isolated Ir adatom on Mo(110) under 3% biaxial compressive strain by r2SCAN+rVV10 -> closest Mo separation at the energetically most favourable adsorption site 2.42 Å, perpendicular height over the clean surface's highest atom, in the most favorable site 1.86 Å, Bader partial charge at the energetically preferred site -0.83 e, size of the adatom's Hirshfeld spin moment at its lowest-energy binding site 0.00 Bohr magnetons